r2SCAN gives thorium technetium germanide (ThTc<sub>4</sub>Ge<sub>2</sub>) (space group Cmmm, No. 65) a Th 6d electron count per atom (filled states) of 2.7, a DOS-weighted average of E − E<sub>F</sub> over occupied Th 6d states of -2.74 eV, a Th 5f electron count per atom (filled states) of 0.5, a DOS-weighted average of E − E<sub>F</sub> over occupied Th 5f states of -1.62 eV, a Tc 4d electron count per atom (filled states) of 6.1 and a DOS-weighted average of E − E<sub>F</sub> over occupied Tc 4d states of -2.65 eV.
r2SCAN gives Rh3Cu4 (space group I4/mmm) an E<sub>f</sub> of 0.0 eV/atom.
r2SCAN+rVV10 predicts that rubidium yttrium selenide (RbY<sub>5</sub>Se<sub>8</sub>) (space group C2/m, No. 12) has a hole mass along the b-axis of 1.0 m₀, a hole effective mass along a direction 10° from [10−1] of 1.1 m₀ and a hole effective mass along a direction 31° from [101] of 1.9 m₀.
r2SCAN gives lanthanum iridium fluoride (LaIrF<sub>6</sub>) (space group P-31c, No. 163) a C<sub>11</sub> of 22.1 GPa, a C<sub>12</sub> of 11.7 GPa, a C<sub>13</sub> of 18.4 GPa, a C<sub>33</sub> of 47.7 GPa, a C<sub>44</sub> of 9.5 GPa and a C<sub>15</sub> of -6.5 GPa.
r2SCAN predicts that Mg3Ni2PtIn3 (space group P-62m) has a lightness (L*) of 79, a CIELAB a* of 2, a colour coordinate b* of -2 and a metric chroma C*<sub>ab</sub> of 3.
r2SCAN shifted to the HSE06 gap gives cesium copper fluoride (Cs<sub>3</sub>CuF<sub>6</sub>) (space group C2/m, No. 12) a direct absorption onset at α = 1 μm⁻¹ of 4.23 eV, a calculated onset energy in excess of the band gap E<sub>g</sub> of 0.01 eV, a direct absorption onset at α = 10 μm⁻¹ of 4.23 eV, an α at 589 nm (direct transitions only) of 0.00 per μm and an ideal solar cell efficiency for a 0.5 μm thick absorber with direct absorption only of 0.0 %.
r2SCAN+rVV10 predicts that C<sub>6</sub>H<sub>9</sub>AsO<sub>6</sub> (space group R3c, No. 161) has an As 4p electron count per atom (filled states) of 1.7, a band center ε_4p − E<sub>VBM</sub> of occupied As states of -3.71 eV, an O 2p electron count per atom (filled states) of 4.6 and a band center ε_2p − E<sub>VBM</sub> of occupied O states of -3.31 eV.
r2SCAN gives Ni5ZnS (space group P4/mmm) a C<sub>11</sub> of 285 GPa, a C<sub>12</sub> of 161 GPa, a C<sub>13</sub> of 139 GPa, a C<sub>33</sub> of 288 GPa, a C<sub>44</sub> of 89.6 GPa and a C<sub>66</sub> of 117 GPa.